Computed values

* gaseous Nb((CH3)3CNH)(N(CH3)2)3(CH3O): ωB97X-D3(BJ) dipole moment 0.62 D